Within r2SCAN+rVV10, Sr-doped polar orthorhombic ZrO₂ (Pca2₁) with Sr on 3.12% of cation sites and charge-compensating vacancies on 1.56% of O sites ((001) film at +2% biaxial strain, one quasi-random Zr31SrO63 cell, uniform polarization reversal with oxygen crossing the cation planes, through Pbcm) (remark: this method missed its lab check; real films switch at far lower fields) is found to have an intrinsic coercive field for forward switching, from the steepest slope of the energy path of 14.1 MV/cm and an ideal coercive field from the steepest point of the switching energy profile, backward of 14.1 MV/cm.

Within LDA, polar orthorhombic ZrO₂ (space group Pca2_1) with 6.25% of the cations replaced by Al and 3.12% of the anions replaced by F (stress-free, one quasi-random Zr30Al2O62F2 cell, uniform polarization reversal through the tetragonal structure) (remark: the same calculation in r2SCAN+rVV10 missed its lab check; real films switch at far lower fields) is found to have an intrinsic coercive field for forward switching, from the steepest slope of the energy path of 11.0 MV/cm and an ideal coercive field from the steepest point of the switching energy profile, backward of 7.0 MV/cm.